Computed values

surface step Ta(CH3)2* + H* ⟶ Ta(CH3)* + CH4* on Al3Ta(110) terminated by Al by rev-vdW-DF2 => Ta-C distance in the transition state (breaking bond) 2.38 Å, C-H distance in the transition state (forming bond) 1.43 Å, magnitude of the transition state's imaginary frequency (rigid slab) 963 cm-1, net Bader charge on the adsorbate in the transition state -1.20 e, zero-point correction to the forward barrier 0.05 eV